Calculated properties

At the PBEsol level, ordered Zr0.5Ti0.5Si2(0 1 0) surface (Amm2) (5.4 Å thin film) shows a work function of 4.43 eV.
According to LAK, ordered W0.25Mo0.75Te0.25SSe0.75 (Pm) has a reciprocal of the direction-averaged inverse hole effective mass of 0.937 m₀.
At the vdW-DF-cx level, a neutral Te-on-Zn antisite defect (TeZn) in ordered Cd0.75Zn0.25Se0.25Te0.75 (R3m) (pure-element reservoirs, 32-atom supercell) (remark: doubtful: it includes the strain energy of another functional's geometry) shows a defect formation energy of 2.00 eV.
According to PBE, fcc copper(1 1 1) surface (12.6 Å thin film) has a surface energy per unit area of 1.26 J/m^2. In experiments on Cu (Fm-3m), the mean surface energy is 1.65 J/m² (solid-vapor).
At the LDA level, rutile titania(1 0 1) surface (P42/mnm) (9.9 Å thin film) (remark: doubtful: it includes the strain energy of another functional's geometry) shows a surface energy per unit area of 1.36 J/m^2. Measurements on TiO2 (rutile, P42/mnm) find a mean surface energy of 2.2 J/m² (anhydrous surface).
According to optB88-vdW, ZrNbCN (P4/mmm) (under +3.6% of biaxial strain in the (001) plane (on the ordered crystal's own axes)) has a near-Fermi-level density of states (DOS, window half-width ≈ 0.4 eV) of 0.382 states/eV per atom.
According to HSE06@PBE, ordered Al0.25Ga0.75N (Cm) has a theoretical band gap of 3.74 eV. When Al0.25Ga0.75N (alloy, amorphous) is measured, the optical gap is 4.1 eV (film, from transmission cutoff near 300 nm, UV-visible transmission).
At the HSE06@PBE level, aluminum antimonide (AlSb) (F-43m) shows a theoretical band gap of 1.82 eV. In experiments on AlSb (F-43m), the band gap is 1.6 eV (300 K).
According to PBE, ordered In0.2Ga0.4Al0.4As (Cm) has an average nearest-neighbor distance around As (CN = 4) of 2.525 Å.
At the PBEsol level, alpha-quartz silicon dioxide(10-10) surface (P3221) (11.4 Å thin film) (remark: doubtful: the cell's symmetry or starting geometry may have kept it from a lower structure) shows an ionization potential of 7.41 eV. When SiO2 (amorphous) is measured, the ionisation energy is 9.4 eV.
At the r²SCAN+D3(BJ) level, HfGeZrTiO8 (P2) (remark: doubtful) shows an effective mass of electrons of 1.13 m₀.
According to r2SCAN, the neutral Al vacancy (VAl) in MoAlB MAB phase (simulation box of 30 atoms) has a maximum host-atom displacement of 0.229 Å.